Computed values

silicon carbodiimide nitride (Si2CN4) [No. 41], manganese atom occupying a silicon lattice site
functional: r²SCAN
m_loc(Mn), q = -1, PAW-sphere projection: 3.55 Bohr magnetons
m_loc(Mn), q = -2, PAW-sphere projection: 4.34 Bohr magnetons